Formula; Symmetry; Theory; Single-crystal elastic constant C44 [GPa]; Polycrystalline Poisson's ratio ν (Hill average); Longitudinal wave velocity of the polycrystalline aggregate [km/s]; Transverse wave speed c_T in a polycrystalline solid [km/s]; Debye temperature from elastic wave velocities [K]
Mg₃Rh₂PdIn₃; P6̄2m, no. 189; PET-OMat-S (machine-learned potential); 36.36; 0.338; 4.199; 2.078; 263.6
Sc₂HfN₃; I4/mmm, no. 139; SevenNet-l3i5 (machine-learned potential); 125.9; 0.251; 7.433; 4.288; 627.9
Mg₂NiAu₃; R3̄m, no. 166; PET-OMat-S (machine-learned potential); 34.88; 0.346; 3.785; 1.836; 235.2
Ag₄Pt₂InAl; P6̄m2, no. 187; PET-OMAD-S (machine-learned potential); 17.95; 0.397; 3.760; 1.556; 201.0